Q: What does RPBE at r2SCAN's lattice give for S on C's site next to a vacancy of Si in 4H-SiC (P63mc) (4H polytype, charge -2, Cs symmetry)?
A: The average S–Si bond length over 3 bonds to the defect S is 2.189 Å.